DFT results

We ran HSE06 hybrid DFT on PdAgF4 (001) (space group P21/c) (d_slab = 11.2 Å) and found that its theoretical electronic band gap is 0.70 eV. We ran PET-OMat-S (machine-learned potential) on indium incorporated on the germanium sublattice (In(Ge)) in BeAg2GeS4 (space group I-4) (sublattice concentration 1/4) and found that its substitution energy E_sub is -0.10 eV. We ran rev-vdW-DF2 on BaCa2Sn (001) (space group Cmcm) (d_slab = 13.5 Å) (remark: doubtful: it includes the strain energy of another functional's geometry) and found that its specific surface energy is 0.65 J/m². When Sc3P2 (space group Pnma) is calculated with DFT (PBEsol), the mean density of states in a window of roughly ±0.4 eV centred on EF is 0.753 states/eV per atom. We ran DFT-LDA on a neutral Zn vacancy (5-fold site) in BaPtZn3 (space group I4mm) (25-atom cell, from the pure elements) (remark: doubtful: it includes the strain energy of another functional's geometry) and found that its E_form is 0.49 eV. We ran r2SCAN+rVV10 on TaIrCo6 (space group P4/mmm) and found that its mean density of states in a window of roughly ±0.4 eV centred on EF is 0.850 states/eV per atom, its DOS spin polarization near EF is -53.17 % and its largest on-site spin moment is 1.841 μ_B. We ran optB88-vdW on B20 nickel monosilicide and found that its mean density of states in a window of roughly ±0.4 eV centred on EF is 0.351 states/eV per atom. We ran HISS on SmTlSe2 (space group R-3m) and found that its largest on-site spin moment is 5.473 μ_B. We ran PET-OMat-S (machine-learned potential) on antimony incorporated on the silicon sublattice (Sb(Si)) (4-fold site) in Sr2Pd4ZnSi3 (space group P-4m2) (sublattice concentration 1/12) and found that its substitution energy E_sub is -0.30 eV. When fluorite-type radium fluoride (111) (d_slab = 11.0 Å) is calculated with HSE06 hybrid DFT, the mean NN distance is 2.732 angstrom, the film thickness t from the outermost nuclear positions is 8.964 angstrom and the shortest interatomic distance is 2.727 angstrom. We ran r2SCAN meta-GGA on Cs4RbCuSb2 (11-20) (space group R-3m) (d_slab = 12.7 Å) and found that its electron affinity is 1.41 eV. When Sc4IrNi2 (space group R-3m) is calculated with r2SCAN meta-GGA, the theoretical electronic band gap is 0.00 eV. We ran WC on Hg3Mg6Se4S2Te3 (space group Cm) (remark: doubtful: it includes the strain energy of another functional's geometry) and found that its mixing energy relative to HgMg2Se2Te and HgMg2S2Te in the P3m1 structure is 0.041 meV per atom. We ran r2SCAN+D3(BJ)-ATM on Zr6MoRh (100) (space group I4/mmm) (d_slab = 11.6 Å) and found that its specific surface energy is 1.87 J/m². When B20 PdGa (001) (d_slab = 14.6 Å) is calculated with N12 (remark: doubtful: it includes the strain energy of another functional's geometry), the specific surface energy is 1.25 J/m². When Heusler TiNi2Al is calculated with WC (remark: doubtful: it includes the strain energy of another functional's geometry), the formation energy is -0.63 eV/atom. We ran PET-OMAD-S (machine-learned potential) on TiSn3SAsSe6 (space group Cm) (small pair separation) (remark: doubtful: it includes the strain energy of another functional's geometry) and found that its pair interaction energy E_int (negative values indicate attraction) is -0.577 eV. When FrK2NbO4 (space group I-42m) is calculated with DFT (PBEsol), the compression modulus is 32 GPa. We ran DFT-LDA on the (11-20) surface of WN2 (space group P6422) (12.6 Å film) (remark: doubtful: it includes the strain energy of another functional's geometry) and found that its specific surface energy is 2.78 J/m². When lead incorporated on the tin sublattice (Pb(Sn)) in PtCuZn3Sn2 (space group P63/mmc) (sublattice concentration 1/12) is calculated with DFT-LDA (remark: doubtful: it includes the strain energy of another functional's geometry), the substitution energy E_sub is 0.77 eV. We ran r2SCAN meta-GGA on La2Cu4ZnSi3 (space group C222) and found that its lattice constant a is 5.890 angstrom, its b-axis length is 5.902 angstrom and its cell parameter along the c axis is 9.919 angstrom. When titanium incorporated on the zirconium sublattice (Ti(Zr)) (17-fold site) in Zr5CSb3 (space group P63/mcm) (sublattice concentration 1/20) is calculated with WC, the mean density of states in a window of roughly ±0.4 eV centred on EF is 0.551 states/eV per atom. When a neutral vacant carbon site (Va(C)) (site 6 of 7) in Hf4Nb2TiC7 (space group Imm2) (28-site supercell, all Δμ = 0 relative to the elemental phases) is calculated with DFT (PBEsol), the E_form is 0.63 eV. When MoPd9Ag2 (space group P4/mmm) is calculated with vdW-DF-C09, the mean density of states in a window of roughly ±0.4 eV centred on EF is 1.002 states/eV per atom.